Calculated properties

With DFT (r2SCAN), we obtain for Ca2Sc5O9 [#12] a calculated Eg of 0.00 eV. Calculations on Y9Al [#65] with DFT (r2SCAN) yield a calculated Eg of 0.00 eV. With DFT (r2SCAN), we obtain for Ge2Nb7N6 [P-6m2] a calculated Eg of 0.00 eV. Calculations on MnCrN2 [#123] with DFT (r2SCAN) yield a calculated Eg of 0.00 eV. With DFT (r2SCAN), we obtain for CeThO4 [#164] a calculated Eg of 1.39 eV. With r2SCAN+U, we obtain for Ba2VF6 [#14] a calculated Eg of 2.99 eV. Calculations on HfTa2O3(PO4)2F2 [#7] with hybrid DFT (HSE06) yield a calculated Eg of 5.18 eV. Calculations on PbHfO4 [#18] with hybrid DFT (HSE06) yield a calculated Eg of 2.74 eV. Calculations on Pb3Bi2S6 [#166] with HSE06 with spin-orbit coupling yield a calculated Eg of 0.58 eV. With hybrid DFT (HSE06), we obtain for Ba5PtSe4 [#87] a calculated Eg of 3.07 eV. With r2SCANh, we obtain for AgBiCu23As7S32 [#35] a calculated Eg of 0.62 eV. Calculations on Th4ZrAgIn2 [I4/mcm] with DFT (r2SCAN) yield a calculated Eg of 0.00 eV.